Simulation summary

compound	space group	system	theory	remark	result
VAu	Pmma, orthorhombic	-	DFT-PBEsol	-	near-Fermi-level density of states (DOS, window half-width ≈ 0.2 eV) 1.049 states/eV per atom; mean Fermi velocity ⟨vF⟩ 2.663 10⁵ m/s; G_VRH 64.43 GPa; isotropic Young's modulus in the Voigt–Reuss–Hill (VRH) scheme 174.8 GPa; Hill-averaged Poisson ratio 0.357; polycrystalline P-wave velocity 4.558 km s⁻¹
Ru₂Pt	Immm, orthorhombic	-	HISS	-	near-Fermi-level density of states (DOS, window half-width ≈ 0.2 eV) 0.546 states/eV per atom; mean Fermi velocity ⟨vF⟩ 6.565 10⁵ m/s
Zr₂GaSb₃	P-4m2, tetragonal	+1.2% shear strain between [100] and [001]	r²SCAN-L	-	near-Fermi-level density of states (DOS, window half-width ≈ 0.2 eV) 0.364 states/eV per atom; strain energy Es 0.537 meV per atom; shear component of the stress tensor 0.632 GPa
Mg₂Sc₂Ag₃Zn	P-4m2, tetragonal	-	rev-vdW-DF2	-	near-Fermi-level density of states (DOS, window half-width ≈ 0.2 eV) 0.654 states/eV per atom
AgAl₅	P-62m, hexagonal	-	DFT-HSE06	-	near-Fermi-level density of states (DOS, window half-width ≈ 0.2 eV) 0.354 states/eV per atom
FeRh₂In	Fm-3m, cubic	-	MS-PBEl	-	near-Fermi-level density of states (DOS, window half-width ≈ 0.2 eV) 0.968 states/eV per atom; mean Fermi velocity ⟨vF⟩ 1.758 10⁵ m/s; spin polarization near EF -76.30 %; largest single-site spin moment (m_max) 3.363 μ_B
HfZr₃Sn₂N₂	P3m1, trigonal	-	r²SCAN+rVV10	-	near-Fermi-level density of states (DOS, window half-width ≈ 0.2 eV) 0.408 states/eV per atom
Mn3Ir	Pm-3n	-	DFT-PBEsol	not the ground state	near-Fermi-level density of states (DOS, window half-width ≈ 0.2 eV) 1.307 states/eV per atom; spin polarization near EF 6.15 %; G_VRH 107.1 GPa; isotropic Young's modulus in the Voigt–Reuss–Hill (VRH) scheme 284.0 GPa; elastic stiffness coefficient c11 512.9 GPa; elastic stiffness coefficient c12 151.3 GPa
Sc3RhZn2	P4/mmm	-	DFT (LDA)	-	near-Fermi-level density of states (DOS, window half-width ≈ 0.2 eV) 0.776 states/eV per atom
α-bismuth	-	+3% uniaxial strain along [1-100], other dimensions held	BEEF-vdW	-	near-Fermi-level density of states (DOS, window half-width ≈ 0.2 eV) 0.123 states/eV per atom; strain energy Es 5.712 meV per atom; uniaxial stress (+ tensile, − compressive) 1.588 GPa
InCu	Pmma	-	mBEEF	-	near-Fermi-level density of states (DOS, window half-width ≈ 0.2 eV) 0.249 states/eV per atom; mean Fermi velocity ⟨vF⟩ 10.23 10⁵ m/s
HfRuTiSi₂	I-4m2, tetragonal	on the lattice of HfRuNiSi2	PBEsol+SOC	-	near-Fermi-level density of states (DOS, window half-width ≈ 0.2 eV) 0.517 states/eV per atom
HgYAuGa	F-43m	on the lattice of MgYAuGa	DFT-PBEsol	-	near-Fermi-level density of states (DOS, window half-width ≈ 0.2 eV) 0.383 states/eV per atom
Al3Au4Zn	P4/mmm	-	PBEsol+D3(BJ)	-	near-Fermi-level density of states (DOS, window half-width ≈ 0.2 eV) 0.251 states/eV per atom
TiPt₆Pd	P4/mmm, tetragonal	-	DFT-PBEsol	-	near-Fermi-level density of states (DOS, window half-width ≈ 0.2 eV) 0.912 states/eV per atom
Hf₂TiAl	P4/mmm, tetragonal	-	WC	-	near-Fermi-level density of states (DOS, window half-width ≈ 0.2 eV) 0.878 states/eV per atom; mean Fermi velocity ⟨vF⟩ 2.253 10⁵ m/s